[TPSS] NiV2Ta (space group Ama2, #40) (remark: doubtful: it includes the strain energy of another functional's geometry): energy of mixing from Ta3Ni and V3Ni in the Pm-3n structure = 31.57 meV/atom